DFT results

Task: estimate the harmonic transition-state theory on RPBE//rev-vdW-DF2 result for the elementary step cyclo[CH(CH2CH3)CH2CH2CH2CH2CH2]* → cyclo[C(CH2CH3)CH2CH2CH2CH2CH2]* + H* on the Ru(10-11) surface (remark: the reactant is unbound in this method, so this means little).
Answer: log10 of the forward rate constant in s⁻¹ (200 °C) -0.5, log10 of the forward rate constant in s⁻¹ (300 °C) 1.8 and log10 of the forward rate constant in s⁻¹ (400 °C) 3.4

Q: What does scalar-relativistic Hartree-Fock give for an isolated neutral B–Cl atom pair (energies in the center-of-mass system, collision at zero impact parameter, lowest state found) (remark: not checked against measurements)?
A: The distance of closest approach (at 1 eV) is 1.289 Å, the distance of closest approach (at 3 eV) is 1.236 Å, the distance of closest approach (at 10 eV) is 1.119 Å, the distance of closest approach (at 30 eV) is 0.953 Å, the distance of closest approach (at 100 eV) is 0.709 Å and the distance of closest approach (at 300 eV) is 0.4715 Å.

Q: What does ωB97M-V//ωB97X-D3(BJ) give for the gas-phase dissociative electron attachment e⁻ + GaMe2(acac) → GaMe2 + acac⁻ (acac: acetylacetonato) (remark: not checked against measurements)?
A: The thermochemical threshold energy at 0 K is 1.95 eV.

Task: estimate the PBE0-D3(BJ)//ωB97X-D3(BJ) result for the gas-phase dissociative electron attachment e⁻ + i-C3F7OCH3 → i-C3F7 + OCH3⁻ (parent molecule: heptafluoroisopropyl methyl ether) (remark: not checked against measurements).
Answer: thermochemical threshold energy at 0 K 2.25 eV

Task: estimate the binary-encounter-Bethe (BEB) theory on Hartree-Fock orbitals with an ωB97M-V threshold result for gaseous TiCl (name: titanium monochloride) (remark: not checked against measurements; Hartree-Fock's electronic state may differ from DFT's).
Answer: peak total electron-impact ionization cross section 7.60 Å² and electron energy at the peak of the ionization cross section 62 eV

Q: What does LAK on r2SCAN geometries give for an In atom (neighbours O at 2.04, 2.14 and 2.17 Å; nearest metal In at 3.27 Å; 1.9 Å from the defect) with the most spin in its sphere at an O vacancy (charge +1; the missing O was bonded to 4 In; nearest metals In at 1.9 Å, In at 2.2 Å, In at 2.2 Å, In at 2.7 Å and In at 4.0 Å) in In2O3 in the amorphous phase (remark: a learned potential made the glass; it may ionize in a larger cell; this form is never the stable one in HSE06)?
A: The net s spin on the atom (in its PAW sphere) is 0.123 electrons, the net p spin on the atom (in its PAW sphere) is 0.089 electrons and the net d spin on the atom (in its PAW sphere) is 0.000 electrons.

Task: estimate the harmonic transition-state theory on optB88-vdW//rev-vdW-DF2 result for the reaction SiClCH3* → SiCH3* + Cl* on Si-terminated MnP-type RhSi(011) (axes b < a < c) (remark: the same calculation in rev-vdW-DF2 missed its lab check on barriers).
Answer: log10 of the forward rate constant in s⁻¹ (200 °C) 10.2, log10 of the forward rate constant in s⁻¹ (300 °C) 10.7, log10 of the forward rate constant in s⁻¹ (400 °C) 11.0 and log10 of the backward rate constant in s⁻¹ (300 °C, per site at unit coverages) 10.0

Task: estimate the LAK result for Na2HgPb [Cmcm, orthorhombic] (r2SCAN-relaxed structure, c < b < a).
Answer: mean Fermi velocity 4.80 ×10⁵ m/s

Q: What does rev-vdW-DF2 give for the Ir(CH2CHCH2)2(CH2CCH2)* fragmentation step giving Ir(CH2CHCH2)2* + CH2CCH2* on an Ir(211) slab (remark: this method puts whole depositions too far uphill)?
A: The reaction energy (each species adsorbed separately) is -0.45 eV.

Q: What does r2SCAN+rVV10 give for a carbon-for-gallium substitution in zinc-blende GaSb (remark: this charge state isn't settled)?
A: The distance from the C atom to its nearest neighbour, Sb (charge +1) is 2.32 Å and the displacement of the C atom from the lattice site (charge +1) is 0.04 Å.

Task: estimate the r2SCAN+rVV10 result for perovskite KNbO3 ((001) film at -1% biaxial strain, space group Cm) (remark: not checked against measurements; functionals give different space groups).
Answer: mean bond length of K 2.821 Å, shortest bond of K 2.748 Å, effective coordination number of K 11.8, largest displacement of K from its ideal site 0.11 Å, mean bond length of Nb 1.966 Å and shortest bond of Nb 1.863 Å

Task: estimate the HSE06 on r2SCAN+rVV10 geometries result for antipolar orthorhombic Hf0.5Zr0.5O2 (Pbca) with 6.25 cat.% Gd, 3.12 cat.% Ge and charge-compensating oxygen vacancies (1.56% of O sites) (σ = 0, single SQS configuration, Zr15Hf14Gd2GeO63) (remark: not checked against measurements; 4f levels left out).
Answer: calculated band gap (counting any defect levels) 5.3 eV

Task: estimate the r2SCAN+rVV10 result for the reaction CCTBA → Co2(CO)5(C6H10)* + CO (CCTBA = dicobalt hexacarbonyl tert-butylacetylene) on a-SiO2 with an OH site density of 4.1 sites/nm² (1.45 nm² supercell) (remark: one patch of a glass that a learned potential made; the slab has a lower form).
Answer: length of the new Co-O bond in the product 2.09 Å

Task: estimate the r2SCAN+rVV10 result for the reaction C4H10N* → C4H9N + H* at a full inhibitor layer of butylamine (bound by BuNH2 → C4H10N* + ½ H2; 5.9 per nm²) on bare Mo(110) surface (1.54 nm² supercell) (remark: this method missed its lab check on layers' densities and losses; a lower path may exist).
Answer: activation barrier 0.96 eV

Q: What does rev-vdW-DF2 give for the surface step HCl(ads) → Cl(ads) + H(ads) on C54-phase TiSi2(111) with Si termination (remark: not checked against measurements)?
A: The reaction energy (each species adsorbed separately) is -1.05 eV.

Q: What does r2SCAN+rVV10 give for P42/nmc-phase HfO2 (tetragonal) (-1% biaxial strain relative to the polar phase's (001) plane, lowest-energy orientation for this phase)?
A: The volume per cation site is 32.60 Å³ and the mean in-plane stress (positive if tensile) is -4.2 GPa.